First-principles data

crystal & space group & case & theory & remark & result \\
\hline
MnPd$_{4}$(110) slab & I4/m & film thickness 4.3 Å & HSE06 & not the ground state & calculated band gap 0.00 eV \\
RaCoTeO$_{6}$ & P312 & $\mathrm{Cu_{i}}^{×}$ defect, pure-element reservoirs, 27-atom supercell & PBEsol & - & ΔE$_{f}$ 1.38 eV \\
CoNi4Al5 & C2/m & - & r²SCAN & - & N(E) within ~0.2 eV of E$_{F}$ 0.475 states/eV per atom \\
BeZn$_{4}$S$_{3}$Te$_{2}$ & R3m & $\mathrm{Ag_{Zn}}$ defect (site 3 of 4), 25% Ag substitution & r²SCAN & - & lattice parameter a 3.848 Å; length of lattice vector c 51.47 Å; mean dopant-site bond length (CN = 4) 2.698 Å; ΔV/V (per-atom volumes) -0.116 % \\
La$_{2}$Ir$_{3}$CuP$_{4}$ & P$\bar{4}$m2 & - & HSE06 & - & N(E) within ~0.4 eV of E$_{F}$ 0.330 states/eV per atom \\
MgMoF$_{5}$ & C2/c & - & B3LYP & not the ground state & calculated largest eigenvalue gap in the neighborhood of the Fermi level 3.365 eV; calculated electronic gap between occupied and empty levels 3.365 eV; highest spin magnetic moment among all atomic sites 1.960 μB \\
Zr$_{2}$ZnN(001) slab & Cmcm & film thickness 6.6 Å & HSE06 & - & work function Φ 3.46 eV \\
Al$_{2}$In$_{4}$PAs$_{5}$ & P1 & - & PET-OMAD-S+D3(BJ) (machine-learned potential) & - & longitudinal sound velocity v$_{l}$ (polycrystalline) 4.478 km/s; speed of sound (shear waves, polycrystal) 2.350 km/s; elastic Debye temperature θ$_{D}$ 267.5 K \\